Computed values

r²SCAN+rVV10 predicts that a free-standing (100) film of 6 cation layers cut from polar orthorhombic (Pca21) ZrO2 (polar axis c, with 1 HCl taken up on each face per 26 Å² cell) (remark: not checked against measurements) has an average cation Bader charge in cation layer 1 from the surface (averaged over both surfaces) of 2.62 e, an average cation Bader charge in cation layer 2 from the surface (averaged over both surfaces) of 2.67 e and an average cation Bader charge in cation layer 3 from the surface (averaged over both surfaces) of 2.68 e. r²SCAN+rVV10 predicts that a free-standing Hf<sub>0.5</sub>Zr<sub>0.5</sub>O<sub>2</sub> slab (parent phase: polar orthorhombic Pca21, orientation: (011), cation layers: 12) (polar axis [001], Hf planes alternating with Zr planes, adsorbed F⁻ (positive face) and F on O sites (negative face), each at a coverage of 1 per 37 Å²) (remark: not checked against measurements) has a layer-averaged cation Bader charge (cation layer 1, numbered from the positive face of the polarisation) of 2.63 e, a layer-averaged cation Bader charge (cation layer 2, numbered from the positive face of the polarisation) of 2.65 e, a layer-averaged cation Bader charge (cation layer 3, numbered from the positive face of the polarisation) of 2.66 e, a layer-averaged cation Bader charge (cation layer 4, numbered from the positive face of the polarisation) of 2.67 e, a layer-averaged cation Bader charge (cation layer 5, numbered from the positive face of the polarisation) of 2.67 e and a layer-averaged cation Bader charge (cation layer 6, numbered from the positive face of the polarisation) of 2.67 e. r²SCAN+rVV10 gives a free-standing HfO<sub>2</sub> slab (parent phase: polar orthorhombic Pca21, orientation: (111), cation layers: 5) (polar axis c, in-plane lattice relaxed, with areas as cut, with 1 × (OH⁻ added on the positive face and H⁺ added on the negative face) per 45 Å² cell) (remark: not checked against measurements) a layer-averaged cation Bader charge (cation layer 1, numbered from the positive face of the polarisation) of 2.64 e, a layer-averaged cation Bader charge (cation layer 2, numbered from the positive face of the polarisation) of 2.66 e, a layer-averaged cation Bader charge (cation layer 3, numbered from the positive face of the polarisation) of 2.66 e, a layer-averaged cation Bader charge (cation layer 4, numbered from the positive face of the polarisation) of 2.66 e and a layer-averaged cation Bader charge (cation layer 5, numbered from the positive face of the polarisation) of 2.63 e.